Simulation summary

Task: estimate the PBE result for AgNa$_4$Cl$_5$ (space group Immm) (-1.5% uniaxial strain along [010], other dimensions held).
Answer: energy relative to the unstrained cell 1.130 meV/atom and uniaxial stress, positive in tension -0.817 GPa

Task: estimate the PBE result for ZrSr$_2$O$_4$ (space group Pbam) (-1% biaxial strain in the (010) plane).
Answer: volume 15.2 Å³/atom